Ru(0001) with 1 ML of H in fcc hollow sites, methoxo(methyl)bis(methylcyclopentadienyl)hafnium adsorbed, lateral cell area: 1.01 nm² by transition-state theory on optB88-vdW//r2SCAN+rVV10 (remark: not checked against measurements; another reaction may be faster; crowded by its periodic images) => Arrhenius activation energy of molecular desorption (250 °C) 0.91 eV, log10 of the rate constant of molecular desorption in s⁻¹ (150 °C) 7.7, log10 of the rate constant of molecular desorption in s⁻¹ (250 °C) 9.8, log10 of the rate constant of molecular desorption in s⁻¹ (350 °C) 11.2, log10 of the rate constant of molecular desorption in s⁻¹ (450 °C) 12.2
a-SiO2 (4.1 OH/nm²), bis(1-dimethylamino-2-propoxo)copper adsorbed, lateral cell area: 1.45 nm² by transition-state theory on ωB97M-V//r2SCAN+rVV10 (remark: not checked against measurements; one patch of a glass that a learned potential made; the slab has a lower form) => Arrhenius activation energy of molecular desorption (250 °C) 1.98 eV, log10 of the rate constant of molecular desorption in s⁻¹ (150 °C) -3.6, log10 of the rate constant of molecular desorption in s⁻¹ (250 °C) 1.0, log10 of the rate constant of molecular desorption in s⁻¹ (350 °C) 4.0, log10 of the rate constant of molecular desorption in s⁻¹ (450 °C) 6.2
clean (110) surface of tungsten, HfCl4 adsorbed on a full inhibitor layer of aniline (bound by aniline → C6H6N* + ½ H2; 2.7 per nm²), less one molecule per cell,, lateral cell area: 1.48 nm² by transition-state theory on optB88-vdW//r2SCAN+rVV10 (remark: not checked against measurements; with estimated vibrations) => Arrhenius activation energy of molecular desorption (250 °C) 2.27 eV, log10 of the rate constant of molecular desorption in s⁻¹ (150 °C) -8.7, log10 of the rate constant of molecular desorption in s⁻¹ (250 °C) -3.5, log10 of the rate constant of molecular desorption in s⁻¹ (350 °C) 0.0
amorphous HfO2 with 6.7 OH per nm², (cyclopentadienyl)tris(dimethylamido)hafnium adsorbed on a full inhibitor layer of trimethoxy(phenyl)silane (bound by SiPh(OMe)3 + H* → SiC8H11O2* + CH4O; 2.5 per nm²), 1.19 nm² cell by transition-state theory on r2SCAN+rVV10 (remark: not checked against measurements; one patch of a glass that a learned potential made; with estimated vibrations) => Arrhenius activation energy of molecular desorption (250 °C) 0.68 eV, log10 of the prefactor of molecular desorption in s⁻¹ (250 °C) 19.1, log10 of the rate constant of molecular desorption in s⁻¹ (150 °C) 11.0, log10 of the rate constant of molecular desorption in s⁻¹ (250 °C) 12.6
TiN(100) (clean surface), MoO2Cl2 adsorbed on a full inhibitor layer of isopropanol (bound by iPrOH → C3H7O* + ½ H2; 5.0 per nm²), less one molecule per cell,, lateral cell area: 1.78 nm² by transition-state theory on optB88-vdW//r2SCAN+rVV10 (remark: not checked against measurements; it binds more strongly between the inhibitors; with estimated vibrations) => Arrhenius activation energy of molecular desorption (400 °C) 1.52 eV, log10 of the rate constant of molecular desorption in s⁻¹ (250 °C) 4.4, log10 of the rate constant of molecular desorption in s⁻¹ (400 °C) 7.7, log10 of the rate constant of molecular desorption in s⁻¹ (550 °C) 9.8